Simulation summary

| Crystal | Case | Theory | Remark | log10 of the equilibrium site occupancy (fraction of sites) by the intact molecule at 250 °C, neglecting reactions |
|---|---|---|---|---|
| Cu(111) (clean surface) | (dimethylamino)dimethyl(3,3,3-trifluoropropyl)silane adsorbed, 0.88 nm² cell, gas at 10 Pa | transition-state theory on rev-vdW-DF2//r2SCAN+rVV10 | this method missed its lab check on desorption; crowded by its periodic images | -8.2 |
| bare W(110) | tricarbonyl(trimethylenemethane)ruthenium adsorbed on a full inhibitor layer of ethanol (bound by EtOH → C2H5O* + ½ H2; 6.7 per nm²), 1.48 nm² cell, gas at 10 Pa | transition-state theory on r2SCAN+rVV10 | not checked against measurements; with estimated vibrations | -10.5 |
| methylated amorphous SiO2 (a model of SiOCH), with 2.8 Si-CH3 and 1.4 OH per nm² | benzotriazole adsorbed, 1.45 nm² cell, gas at 10 Pa | transition-state theory on ωB97M-V//r2SCAN+rVV10 | not checked against measurements; one patch of a glass that a learned potential made; the slab may have a lower form | -5.3 |
| amorphous Si3N4 with 4.3 NH2 and 4.3 NH per nm² | RuO4 adsorbed on a full inhibitor layer of benzenethiol (bound by PhSH + NH2* → C6H5S* + NH3; 3.4 per nm²), less one molecule per cell,, 1.16 nm² cell, gas at 10 Pa | transition-state theory on r2SCAN+rVV10 | not checked against measurements; one patch of a glass that a learned potential made; the slab has a lower form; with estimated vibrations | -6.7 |
| Ru(0001) (clean surface) | NH3 adsorbed on a full inhibitor layer of (dimethylamino)trimethylsilane (bound by SiMe3(NMe2) → SiC5H14N* + ½ H2; 1.9 per nm²), 1.57 nm² cell, gas at 10 Pa | transition-state theory on rev-vdW-DF2//r2SCAN+rVV10 | r2SCAN+rVV10 missed its lab check on layers' densities and losses | -6.3 |
| amorphous Al2O3 with 7.2 OH per nm² | trimethylaluminium adsorbed on a full inhibitor layer of aniline (bound by aniline + OH* → C6H6N* + H2O; 4.5 per nm²), less one molecule per cell,, 1.11 nm² cell, gas at 10 Pa | transition-state theory on r2SCAN+rVV10 | not checked against measurements; one patch of a glass that a learned potential made; the slab has a lower form; with estimated vibrations | -2.8 |
| bare TiN(100) | RuO4 adsorbed on a full inhibitor layer of butylphosphonic acid (bound by BuPO3H2 → PC4H10O3* + ½ H2; 5.6 per nm²), less one molecule per cell,, 1.78 nm² cell, gas at 10 Pa | transition-state theory on optB88-vdW//r2SCAN+rVV10 | not checked against measurements; its electronic state is in doubt; the adsorbed precursor is ionized, so this holds only at about one per cell; with estimated vibrations | -0.1 |
| bare Mo(110) | Mo(CO)6 adsorbed on a full inhibitor layer of aniline (bound by aniline → C6H6N* + ½ H2; 2.6 per nm²), less one molecule per cell,, 1.54 nm² cell, gas at 10 Pa | transition-state theory on optB88-vdW//r2SCAN+rVV10 | not checked against measurements; with estimated vibrations | -9.0 |
| amorphous HfO2 with 6.7×10¹⁴ OH/cm² | tetrakis(ethylmethylamido)hafnium adsorbed on a full inhibitor layer of trimethoxy(propyl)silane (bound by Si(nPr)(OMe)3 + H* → SiC5H13O2* + CH4O; 2.5 per nm²), 1.19 nm² cell, gas at 10 Pa | transition-state theory on ωB97M-V//r2SCAN+rVV10 | not checked against measurements; one patch of a glass that a learned potential made; with estimated vibrations | -9.3 |
| bare Pt(111) | tetrakis(dimethylamido)hafnium adsorbed on a full inhibitor layer of acetylacetone (enol) (bound by Hacac → C5H7O2* + ½ H2; 2.4 per nm²), 1.67 nm² cell, gas at 10 Pa | transition-state theory on optB88-vdW//r2SCAN+rVV10 | not checked against measurements; with estimated vibrations | -8.8 |
| amorphous Ta2O5 with 4.7 OH per nm² | bis(ethylcyclopentadienyl)ruthenium adsorbed on a full inhibitor layer of (dimethylamino)trimethylsilane (bound by SiMe3(NMe2) + H* → SiC3H9* + C2H7N; 3.9 per nm²), 1.27 nm² cell, gas at 10 Pa | transition-state theory on HSE06-D3(BJ)//r2SCAN+rVV10 | not checked against measurements; crowded by its periodic images; one patch of a glass that a learned potential made; the slab has a lower form; with estimated vibrations | -7.0 |